Simulation summary

crystal	system	theory	remark	result
Sb_Ge substitutional impurity in free-standing monolayer GeS with a puckered honeycomb lattice	-	hybrid DFT (HSE06)	such sites, shapes and spins missed their lab check	net spin moment (charge +1) 0.0 μB; distance from the Sb atom to its nearest neighbour, S (charge +1) 2.46 Å; Bader charge of the Sb atom (charge +1) 1.27 e; net spin moment (charge 0) 1 μB; distance from the Sb atom to its nearest neighbour, S (charge 0) 2.46 Å; Bader charge of the Sb atom (charge 0) 0.93 e
a-InGaZnO4 (low density, 5.24 g/cc)	In atom (bonded to 4 O; to 5 O without the defect; 2.46 Å from the defect) at an O vacancy (charge 0; the missing O was bonded to 1 In, 2 Ga and 1 Zn; nearest metals Zn at 1.7 Å, Ga at 1.8 Å, Ga at 1.9 Å, In at 2.5 Å and Zn at 3.7 Å)	LAK on r²SCAN geometries	such values missed their lab check, which had only other elements; a learned potential made the glass	quadrupole coupling C_Q of ¹¹⁵In 285 MHz
amorphous InGaZnO_x (In/Ga/Zn molar ratio 4/1/1)	Ga atom (with a share of the trapped electrons; neighbours O at 1.81, 1.87 and 1.93 Å; nearest metal In at 2.90 Å; 1.49 Å from the defect) at an O vacancy (charge 0; the missing O was bonded to 3 In and 1 Ga; nearest metals Ga at 1.5 Å, In at 1.8 Å, In at 2.3 Å, In at 2.8 Å and In at 3.8 Å)	r²SCAN ΔSCF	not checked against measurements; a learned potential made the glass	core-level Ga 2p binding-energy shift (relative to its element's mean in the defect-free film) -0.24 eV
Cu2O(100) with 5.6 bridging OH/nm² (model of native copper oxide)	HfI4 adsorbed, lateral cell area: 1.43 nm²	transition-state theory on r²SCAN+rVV10	not checked against measurements; includes a rearrangement of the surface	Arrhenius activation energy of molecular desorption (250 °C) 1.93 eV; log10 of the prefactor of molecular desorption in s⁻¹ (250 °C) 17.9; log10 of the rate constant of molecular desorption in s⁻¹ (150 °C) -5.2; log10 of the rate constant of molecular desorption in s⁻¹ (250 °C) -0.7; log10 of the rate constant of molecular desorption in s⁻¹ (350 °C) 2.2; log10 of the rate constant of molecular desorption in s⁻¹ (450 °C) 4.4
the reaction CH3CH* → CH3* + CH* on Ir(211)	-	rev-vdW-DF2	not checked against measurements	reaction energy (each species adsorbed separately) -0.33 eV
Pd(001)/P4mm-BaTiO3(001)/Pd(001) junction in short circuit	17 cation planes thick, ending in TiO2, fcc Pd strained to fit the film, abrupt single-domain model	RPBE on r²SCAN+rVV10 geometries	the same calculation in HSE06 missed its lab check; carriers spilled into the film in r2SCAN+rVV10, so barriers and fields reflect a pinned band edge, not the interface	electron barrier (interface that the polarization points away from) 0.33 eV; electron barrier (interface that the polarization points toward) -0.25 eV; hole barrier (interface that the polarization points away from) 1.56 eV; hole barrier (interface that the polarization points toward) 2.14 eV
the reaction AlH2(CH3)* → AlH2* + CH3* on Al/Co-terminated CoAl(110)	-	optB88-vdW//rev-vdW-DF2	the same calculation in rev-vdW-DF2 missed its lab check; no saddle, as the path falls straight to the products	energy of the proposed path's top above the adsorbed reactant 1.09 eV; energy of the proposed path's top relative to the gas-phase reactant -2.41 eV
initially unpassivated, dimerized germanium (100) in the buckled p(2×2) structure, after adsorbing 3.1 nitrogen atoms per nm²	reaction N(g) → N(surface), lateral cell area of 1.28 nm²	HSE06//r²SCAN+rVV10	r2SCAN+rVV10 missed its lab check on metals; a rebuilt layer, which a real surface needn't reach	mean reaction energy (from zero up to this coverage) -4.58 eV
La-doped wurtzite Al0.67Sc0.33N with La on 8.33% of cation sites	(0001) film, ε_xx = ε_yy = -1%, single SQS cell (Al28Sc16La4N48), single ferroelectric domain	r²SCAN+rVV10	not checked against measurements	elastic constant C11 260 GPa; elastic constant C12 144 GPa; elastic constant C13 121 GPa; elastic constant C33 229 GPa; elastic constant C44 75 GPa
the gas-phase dissociative ionization e⁻ + TaF3(OH) → TaF2(OH)⁺ + F + 2 e⁻	-	ωB97M-V//ωB97X-D3(BJ)	not checked against measurements	thermochemical threshold energy at 0 K 13.24 eV
O-deficient La-doped monoclinic ZrO2 (P21/c), 6.25% of cations replaced by La, 1.56% of O sites vacant to balance the dopant and 1.56% more vacant and uncompensated	stress-free, Zr30La2O62 SQS supercell, one configuration	r²SCAN+rVV10	-	monoclinic angle 98.4 degrees; volume per cation site 35.45 Å³
aqueous cleavage of the Si-Si bond of SiH(OSiH3)(SiH3)-SiH3 (a cluster model of silicon's native oxide) by HF	3 additional explicit water molecules, 1 M etchant, associative mechanism	r²SCAN-D4/SMD//B3LYP-D4	this method missed its lab check; the change with temperature is unreliable	log10 of the Eyring rate per bond in s⁻¹ (80 °C, 1 mol/L of etchant) -1.0